DFT results

L12 TiCo₃, biaxially strained by +2.4% in the (110) plane, cell otherwise fixed | GGA-PBEsol | magnetic moment 0.67 μ_B/atom
Ba₂V₂Se₂OF₂ [I4/mmm], uniaxial [100] strain of -0.75% | GGA-PBEsol (remark: not the ground state; doubtful: two programs disagree under PBEsol) | magnetic moment 0.02 μ_B/atom
Mn₂CoZn [P4mm], (100) biaxial strain, ε = +1.5% | r²SCAN | magnetic moment 2.22 μ_B/atom
Mn3Si [P63/mmc] | HSE (remark: not the ground state) | magnetic moment 3.02 μ_B/atom
FeCo4Mn [P6/mmm], +2.4% uniaxial strain along [0001] | LDA (remark: doubtful) | magnetic moment 0.60 μ_B/atom
CoCu₅ [P4/mmm] | PBEsol+SOC | magnetic moment 0.28 μ_B/atom
RuTiAl [I4mm], +2.25% shear deformation between [110] and [001] | GGA-PBEsol | magnetic moment 0.19 μ_B/atom
LaNiO2 [P4/mmm], -3% biaxial strain in the (100) plane | MN15-L | magnetic moment 0.16 μ_B/atom
Mn2Fe4AlIn5 [I4/mmm] | r²SCAN | magnetic moment 1.42 μ_B/atom
Sr2Cr3As2O2 [I-4m2], -3% biaxial strain in the (001) plane, other dimensions held | HSE | magnetic moment 0.37 μ_B/atom
Er2AsO2 [I4/mmm] | HSE | magnetic moment 1.19 μ_B/atom
MnRuCoAl [F4̄3m] | LDA | magnetic moment 0.76 μ_B/atom
MoNiCuAl [F-43m] | LDA | magnetic moment 0.00 μ_B/atom
MnCo₃Ga₄ [P4/mmm], uniaxial [001] strain of +3% | optB86b-vdW | magnetic moment 0.32 μ_B/atom
Ba₂RuInO₆ [Fm3̄m], (111) biaxial strain, ε = +0.5% | B1WC (remark: not the ground state) | magnetic moment 0.30 μ_B/atom
Cu₂YBiO₆ [R3] | PBEsol+U (remark: doubtful: the run may have ended in a false, metastable or unconverged electronic or spin state) | magnetic moment 0.01 μ_B/atom
FeGaSi [F4̄3m], at the lattice parameters of FeGaGe | r²SCAN (remark: doubtful: the cells may be in different spin or electronic states, so their differences needn't come from the stated change) | magnetic moment 0.64 μ_B/atom
CoNi2Ga [P4/mmm] | r2SCAN+SOC | magnetic moment 0.54 μ_B/atom
Mn₂RuGa₃ [P4/mmm] | r²SCAN | magnetic moment 1.18 μ_B/atom
NbMoSeTe₃ [P3m1], (0001) biaxial strain, ε = +1.5% | optB86b-vdW (remark: doubtful: a missing or small moment may come from starting with too little spin, or none) | magnetic moment 0.01 μ_B/atom
rhombohedral LaFeO3 [R-3c] | LDA | magnetic moment 0.79 μ_B/atom [expt.: LaFeO3 (orthorhombic perovskite, Pnma): saturation moment per atom 0.0088 μB (single crystal, in a saturating field, weak ferromagnetic moment of canted antiferromagnet)]
MnCo₂Ni₂ [C2/m] | HSE | magnetic moment 1.92 μ_B/atom
Ba₄MnZn₃Ge₄ [I4̄2m] | GGA-PBEsol | magnetic moment 0.37 μ_B/atom
ScTi [P6̄m2], 3/3 superlattice | HSE | magnetic moment 0.28 μ_B/atom